Crystal & Symmetry & System & Theory & Remark & Result \\
\hline
Nb(110) bearing 0.8 terrace Cl per nm² & - & etch step *NbCl + *Cl → NbCl2(g) (the Nb is an adatom, and takes Cl from the terrace), 1.23 nm² surface cell & RPBE//r2SCAN+rVV10 & not checked against measurements; its electronic state is in doubt; the open-shell product is less sure & ΔE$_{rxn}$ including desorption of the products 3.95 eV \\
Ru(0001), with a quarter layer of O in hcp hollows (2×2) & - & reaction Ru(tmm)(CO)3 → C7H5O3Ru* + H* (by C-H scission, on the surface's metal atoms; Ru(tmm)(CO)3 = tricarbonyl(trimethylenemethane)ruthenium), 1.01 nm² cell, gas at 10 Pa & transition-state theory on rev-vdW-DF2//r2SCAN+rVV10 & this method missed its lab check on sticking probabilities; assumes that the H is carried off & log10 of net reaction events per site per second at 150 °C, disregarding competing reactions 2.2; log10 of net reaction events per site per second at 250 °C, disregarding competing reactions 4.0; log10 of net reaction events per site per second at 350 °C, disregarding competing reactions 4.1; log10 of net reaction events per site per second at 450 °C, disregarding competing reactions 4.1 \\
C & Fd$\bar{3}$m, No. 227 & Pd$_{C}$ & G0W0 from r2SCAN + r2SCAN relaxation energies & less sure for a partly filled d or f shell; an unsure finite-size correction; the host's gap may be too narrow; not converged with the cell's size; not checked against measurements & charge-state transition level (+/2+) referenced to the VBM 1.24 eV \\
reaction Mo((CH3)3CN)2Cl2* → Mo(CH3C(CH2)(CH3)N)((CH3)3CN)Cl2* + H* on Mo(110) & - & - & r2SCAN+rVV10//rev-vdW-DF2 & this method puts whole depositions too far uphill & energy change of the surface reaction, each species adsorbed on its own -0.90 eV \\
phi-AgIn2 & I4/mcm & (100) top surface, current along [001], single crystal with fully diffuse surfaces & r2SCAN + a Boltzmann size-effect model & not checked against measurements; its bulk resistivity comes from a calculation that missed its lab check & thin-film resistivity at 295 K and 5 nm thickness 22.8 μΩ·cm; thin-film resistivity at 295 K and 10 nm thickness 18.4 μΩ·cm; thin-film resistivity at 295 K and 20 nm thickness 15.9 μΩ·cm \\
gas-phase reaction SnCl3(hfac) → SnCl3 + hfac & - & hfac: hexafluoroacetylacetonato & a collision-limit estimate on r2SCAN-D4//PBE0-D3(BJ) & not checked against measurements & log10 of an upper bound on the high-pressure rate constant in s⁻¹ at 200 °C -10.8; log10 of an upper bound on the high-pressure rate constant in s⁻¹ at 300 °C -5.2; log10 of an upper bound on the high-pressure rate constant in s⁻¹ at 400 °C -1.4 \\
rock salt Al0.67Sc0.33N with Hf on 6.25% of the cation sites and compensating vacancies on 2.08% of the cation sites & - & stress-free, one quasi-random Al28Sc16Hf3N48 cell & LDA & not checked against measurements & lattice parameter a 4.217 Å \\
splitting of an adsorbed NHNH molecule into 2 NH adspecies on Rh(111) & - & - & optB88-vdW//rev-vdW-DF2 & the same calculation in rev-vdW-DF2 missed its lab check & activation energy (E$_{a}$) relative to the adsorbed reactant state 0.80 eV; apparent activation energy relative to the gas-phase reactant -1.13 eV \\
polar o-HfO$_{2}$ with 6.25% of the cations replaced by Y and 1.56% of the O sites left vacant as compensation & - & at zero stress, single quasirandom Hf$_{30}$Y$_{2}$O$_{63}$ supercell without domain walls, tensor axes: 1 long axis, 3 along P (P = 0 in fluorite) & r2SCAN+rVV10 & not checked against measurements & elastic stiffness coefficient c11 (Voigt notation) 388 GPa; elastic stiffness coefficient c22 (Voigt notation) 398 GPa; elastic stiffness coefficient c33 (Voigt notation) 393 GPa; elastic stiffness coefficient c23 (Voigt notation) 130 GPa; elastic stiffness coefficient c13 (Voigt notation) 119 GPa; elastic stiffness coefficient c12 (Voigt notation) 153 GPa \\
cristobalite-like GeSe$_{2}$ & I$\bar{4}$2d, No. 122 & Ga$_{Ge}$ & DD-RSH-CAM & - & Ga–Se nearest-neighbour bond length for charge +1 2.31 Å; Δr(Ga) from the lattice site, q = +1 0.81 Å; Ga–Se nearest-neighbour bond length for charge -1 2.41 Å; Δr(Ga) from the lattice site, q = -1 0.01 Å \\
SrTiO$_{3}$ perovskite & - & (111) film at +3% biaxial strain, space group Cc, pseudocubic axes a ≤ b ≤ c, single domain at 0 K and fixed strain & r2SCAN+rVV10 with PBEsol's Born charges and ε∞ & this method missed its lab check; the cell is polar, so this may be a frozen ferroelectric's response; omits the quantum motion that keeps real SrTiO3 non-polar & orientationally averaged static dielectric constant 89.8; through-thickness static relative permittivity 62.6; static κ along the a axis 58.5; b-axis static k value 105; c-axis static dielectric constant 106 \\
InGaZnO$_{4}$ (amorphous, quench rate = 270 K/ps) & - & Ga atom (bonded to 4 O at 1.78 to 1.90 Å), pristine structure from quench run 5 & r²SCAN & such values missed their lab check; a learned potential made the glass & ⁷¹Ga NMR quadrupolar coupling parameter C_Q -21.8 MHz; electric field gradient asymmetry parameter 0.46 \\
amorphous multicomponent oxide with In, Ga and Zn cations in a mole ratio of 2:1:3 & - & O atom (bonded to 1 In, 1 Ga and 2 Zn; 3.62 Å from the defect) at interstitial H (charge +1; as a hydroxyl; nearest metals Zn at 2.5 Å, Zn at 2.5 Å, In at 2.7 Å, Zn at 2.7 Å and In at 3.0 Å) & LAK on r2SCAN geometries & such values missed their lab check; a learned potential made the glass & electric quadrupole coupling constant C_Q of the O-17 nucleus 2.21 MHz \\
gas-phase reaction GeCl4 + NH3 → GeCl3(NH2) + HCl & - & - & r2SCAN-D4//PBE0-D3(BJ) & not checked against measurements; the barrier from the reactants' complex may be much higher & single-step enthalpy of the transition state relative to separated reactants at 298 K 57.7 kJ/mol \\
GaEt3 adsorbed on hydroxylated hexagonal La2O3(0001), with 10.0 OH per nm² & - & molecular adsorbate, areal density 0.83 nm⁻² & rev-vdW-DF2//r2SCAN+rVV10 & not checked against measurements; one of several forms of this termination; the surface is metastable, as it has a lower form & E$_{slab}$+ads − E$_{slab}$ − E$_{ads}$,free -1.41 eV \\
gaseous AlMe(NMe2) & - & name: (dimethylamido)(methyl)aluminium & ωB97M-V//ωB97X-D3(BJ) & not checked against measurements & ionisation energy (vertical) 7.00 eV; adiabatic IP 6.11 eV; EA_v 0.72 eV; EA_ad 1.08 eV; vertical detachment energy (VDE) of the anion 1.31 eV \\
vapor-phase reaction of (acetylacetonato)(1,5-cyclooctadiene)rhodium with Si$_{2}$H$_{6}$ yielding Rh(SiH$_{3}$)$_{2}$(acac)(cod) & - & acac: acetylacetonate, cod: 1,5-cyclooctadiene & ωB97X-D3(BJ) & - & distance between the formerly bonded Si atoms in the product 2.94 Å; Mayer bond index of the former Si–Si bond in the product 0.15; Rh-Si distance (shorter new bond in the product) 2.30 Å; Rh-Si Mayer bond order (shorter new bond in the product) 0.89; Rh-Si distance (longer new bond in the product) 2.33 Å; Rh-Si Mayer bond order (longer new bond in the product) 0.90 \\
GaN & P63mc & wurtzite structure, in tension along [2-1-10], other stresses relaxed & r²SCAN & - & stored elastic energy at 27.5% elongation 477.0 meV per atom \\
oxidation of the Ga–As bond in the GaAs cluster model GaCl$_{2}$(H$_{2}$O)-AsH$_{2}$ by Br$_{2}$ in aqueous solution & - & stepwise oxidation mechanism, 3 additional explicit waters, etchant concentration 1 mol/L & ωB97M-V/SMD//B3LYP-D4 & this method missed its lab check; no saddle was found, so a constrained structure stands in for it; includes the metal's uptake of water; the metal may hold too few waters & G$_{rel}$ of TS3 (As–Br formation + H transfer, 25 °C, zero at isolated reactants) -76.3 kJ/mol \\
SiC & P6$_{3}$mc, No. 186 & He_i at the (0001) single Shockley SF (4,2), 6H polytype, Zhdanov notation read towards the Si face, charge state 0 & HSE06 on r2SCAN geometries & not checked against measurements & ΔE$_{seg}$ (most stable site in or adjacent to the fault, < 0 if bound) 0.000 eV \\
single Au adatom on clean TiN(100) & - & - & rev-vdW-DF2 & the same calculation in r2SCAN+rVV10 missed its lab check on barriers; the program warned about an electronic state & activation energy for adatom hopping along the easiest direction 0.041 eV \\
aqueous cleavage of the Si-Si bond of Si(OSiH3)2(SiH3)-SiH3 (a cluster model of silicon under its native oxide) by HF & - & 3 added explicit waters, c(etchant) = 1 mol/L, along the associative path & ωB97M-V/C-PCM//B3LYP-D4 & this method missed its lab check; the change with temperature is unreliable & log10 of the per-bond transition state theory rate in s⁻¹ at 80 °C in 1 M etchant -2.7 \\
H/Si(100)-(2×1) (1 ML, one H per dimer atom) & - & F atom (in CHF2; bonded to C; one of 2 alike) of reacted CF2 (turned into CHF2 (with H from the slab, on Si)), surface coverage 0.85 nm⁻² & r2SCAN on r2SCAN+rVV10 geometries & other products may be lower & net Bader charge of the fluorine atom in the ground state -0.67 e; net Bader charge of the core-ionized fluorine atom, core-hole charge included 0.05 e; gain in QTAIM electron population of the adsorbate due to the core hole (exaggerates the charge transfer) 0.26 \\
the gas-phase dissociation WOCl2 → WOCl + Cl & - & - & ωB97M-V//ωB97X-D3(BJ) & not checked against measurements; a ground state's spin is unsure & bond strength (BDE, 0 K) 4.68 eV \\
the gas-phase ligand exchange Rh(CH2CHCH2)(CO)2 + AlCl3 → RhCl(CO)2 + Al(CH2CHCH2)Cl2 & - & - & ωB97X-D3(BJ) & - & S(TS) − ΣS(isolated starting reactants) at 298 K and 1 bar for step 1 of 2 on the singlet path -188.1 J/(mol K); change in zero-point energy from the free reactants to the transition state of step 1 of 2 on the singlet surface 3.6 kJ/mol \\
Si-terminated bare CoSi$_{2}$(111) surface (outermost trilayer Si-Co-Si) & - & S atom (in OS; bonded to O, and to Co and Si of the surface) of reacted SOCl2 (split into OS (on Co and Si) and 2 × Cl (on Co and Si)), surface coverage 0.91 nm⁻² & r2SCAN on r2SCAN+rVV10 geometries & other products may be lower & net Bader charge of the sulfur atom in the ground state 0.11 e; net Bader charge of the core-ionized sulfur atom, core-hole charge included 0.02 e; gain in QTAIM electron population of the adsorbate due to the core hole (exaggerates the charge transfer) 0.85 \\
the gas-phase dissociation Si(OMe)3(OtBu) → Si(OMe)3 + OtBu & - & - & B2GP-PLYP-D3(BJ)//ωB97X-D3(BJ) & not checked against measurements & bond strength (BDE, 0 K) 5.44 eV \\
Cl⁻ production by DEA to gas-phase LaCl$_{2}$ with LaCl as the neutral fragment & - & - & CCSD(T)//ωB97X-D3(BJ) & not checked against measurements; a ground state's spin is unsure & thermodynamic threshold (T = 0 K) 1.60 eV \\
alpha-quartz SiO2 & P3221 & Sb on Si's site & HSE & - & Sb–O nearest-neighbour bond length for charge +1 1.83 Å; Δr(Sb) from the lattice site, q = +1 0.07 Å; Sb–O nearest-neighbour bond length for charge 0 1.91 Å; Δr(Sb) from the lattice site, q = 0 0.31 Å; Sb–O nearest-neighbour bond length for charge -1 2.01 Å; Δr(Sb) from the lattice site, q = -1 0.72 Å \\
an interstitial O2 molecule in amorphous In-Ga-Zn oxide (In:Ga:Zn = 2:1:2) & - & mean over sites beside voids, Fermi level at the conduction band minimum, against O2 gas & DD-PBE0 & a learned potential made the glass; not checked against measurements, and a related check on crystals missed; without dispersion & E$_{form}$, charge state 0 1.19 eV; E$_{form}$, charge state -1 0.22 eV; E$_{form}$, charge state -2 -0.39 eV \\
amorphous multicomponent oxide with In, Ga and Zn cations in a mole ratio of 2:3:1 & - & O atom (bonded to 2 In and 1 Ga at 1.86 to 2.20 Å), pristine structure from quench run 1 & r2SCAN with semicore states & such values missed their lab check; a learned potential made the glass; the sign means little, as η is near 1 & electric quadrupole coupling constant C_Q of the O-17 nucleus 4.36 MHz \\
the reaction CH3CCHC(CH2)O* → CH3CCHCCH2* + O* on Co/Si-terminated CoSi(100) & - & - & harmonic transition-state theory on RPBE//rev-vdW-DF2 & - & log10 of the forward rate coefficient in s⁻¹ at 200 °C 0.6; log10 of the forward rate coefficient in s⁻¹ at 300 °C 2.7; log10 of the forward rate coefficient in s⁻¹ at 400 °C 4.2; log10 of the reverse rate constant in s⁻¹ at 300 °C, per site at unit coverages -0.5 \\